Simulation summary

Pb2ZrSnO6 [P4/mmm] by TASK => strong-absorption onset (α = 10 μm⁻¹) 4.814 eV, reflectance at 589 nm 14.80 %, optical constant n at 589 nm 2.251, optical constant k at λ = 589 nm 0.000, optical constant n at 193 nm 2.328, optical constant k at λ = 193 nm 1.252
Sc3FeO6 [Cmc21] by GGA-PBEsol (remark: not the ground state) => strong-absorption onset (α = 10 μm⁻¹) 2.793 eV, reflectance at 589 nm 21.20 %, optical constant n at 589 nm 2.707, optical constant k at λ = 589 nm 0.009, optical constant n at 193 nm 2.521, optical constant k at λ = 193 nm 1.203
K2AuLiTe2 [C2/m] by HSE06 hybrid DFT => strong-absorption onset (α = 10 μm⁻¹) 3.104 eV, reflectance at 589 nm 16.79 %, optical constant n at 589 nm 2.388, optical constant k at λ = 589 nm 0.000, optical constant n at 193 nm 1.460, optical constant k at λ = 193 nm 1.629
Sr3MoO6 [C2/m] by GGA-PBEsol => strong-absorption onset (α = 10 μm⁻¹) 2.851 eV, reflectance at 589 nm 17.52 %, optical constant n at 589 nm 2.440, optical constant k at λ = 589 nm 0.000, optical constant n at 193 nm 2.424, optical constant k at λ = 193 nm 0.378
BeMg2Te3 [Cmc21] by TASK => strong-absorption onset (α = 10 μm⁻¹) 5.015 eV, reflectance at 589 nm 14.32 %, optical constant n at 589 nm 2.218, optical constant k at λ = 589 nm 0.000, optical constant k at λ = 193 nm 2.206
Ag2CdSnTe4 [I-42m], ε_[001] = -2%, uniaxial by r2SCAN meta-GGA => strong-absorption onset (α = 10 μm⁻¹) 1.166 eV, reflectance at 589 nm 25.04 %, optical constant n at 589 nm 2.812, optical constant k at λ = 589 nm 0.688, optical constant n at 193 nm 1.494, optical constant k at λ = 193 nm 2.095
Al2SbP [I-42d], at 2 GPa by TPSS => strong-absorption onset (α = 10 μm⁻¹) 2.462 eV, reflectance at 589 nm 32.50 %, optical constant n at 589 nm 3.633, optical constant k at λ = 589 nm 0.255, optical constant n at 193 nm 1.181, optical constant k at λ = 193 nm 2.559
Y6WO12 [R-3] by MN15-L => strong-absorption onset (α = 10 μm⁻¹) 4.332 eV, reflectance at 589 nm 12.79 %, optical constant n at 589 nm 2.114, optical constant k at λ = 589 nm 0.000, optical constant n at 193 nm 2.290, optical constant k at λ = 193 nm 0.340